an extra Li atom in amorphous Al2SiO5, Fermi level at mid-gap by PBEsol on r2SCAN geometries (remark: not checked against measurements; a learned potential made the glass) → most stable charge state 1 e
S substituting for Al at the Σ5 (210)[001] symmetric tilt grain boundary in L1_2-Al3Sc, substitutional at an Al site 3.9 Å from the GB plane, one solute per 1.12 nm² by r²SCAN (remark: not checked against measurements) → segregation energy from a substitutional site in bulk Al3Sc (negative if bound) -0.42 eV
decomposition of CH3* into CH2* and H* over Ni/Si-terminated NiSi(010) (lattice constants ordered b < a < c) by harmonic transition-state theory on optB88-vdW//rev-vdW-DF2 (remark: the same calculation in rev-vdW-DF2 missed its lab check on barriers) → log10 of the forward rate constant in s⁻¹ (200 °C) -2.2, log10 of the forward rate constant in s⁻¹ (300 °C) 0.3, log10 of the forward rate constant in s⁻¹ (400 °C) 2.2, log10 of the backward rate constant in s⁻¹ (300 °C, per site at unit coverages) 0.0
the gas-phase dissociation ZrCl3(NEtMe) → ZrCl2(NEtMe) + Cl by r2SCAN-D4//ωB97X-D3(BJ) (remark: not checked against measurements) → bond dissociation energy at 0 K 5.04 eV